Calculated properties

Task: estimate the r2SCAN+rVV10 result for an N dangling bond (backed by two Si) near the interface of Si3N4 on the polar faces of Al0.25Ga0.75N (3.3 Å into the amorphous Si3N4 from interface 2, the N face, (000-1), of Al0.25Ga0.75N against Si3N4, total charge 0, reaction: N• + H2 → N-H + H) (remark: one path at one site in one model; the released atom ends up bonded, not free; more than one step, with one saddle converged; not checked against measurements).
Answer: transition-state energy relative to the isolated neutral dangling bond and gas-phase H2 0.85 eV